compound & symmetry & case & method & strain component in the direction normal to (0001) [%] \\
\hline
trigonal HfSn$_{4}$Se$_{10}$ & P-3m1 & +1.5% equibiaxial strain in (0001) & r2SCAN+D3(BJ) & -1.205 \\
rhombohedral Ca$_{4}$Co$_{3}$Ir$_{3}$Pb$_{2}$ & R-3m & +2% equibiaxial strain in (0001) & r²SCAN & -1.226 \\
InGaMgO4 & R3m & -1.6% biaxial strain in the (0001) plane & r²SCAN & 1.500 \\
trigonal diiron silicide & P-3m1 & -1% equibiaxial strain in (0001) & PBEsol & 0.663 \\